First-principles data

Within r²SCAN, InGa3TiSb5 (R3m) is found to have a ΔEf of -0.1 eV atom⁻¹.
Within GGA-PBEsol, tetragonal Nb2Mo (#139) is found to have a ΔEf of -0.1 eV atom⁻¹.
orthorhombic In2Au4SbBi (#69) was studied in GGA-PBEsol, where its ΔEf equals -0.1 eV atom⁻¹.
Cs6Au2IBr3 (C2) was studied in GGA-PBEsol, where its ΔEf equals -1.3 eV atom⁻¹.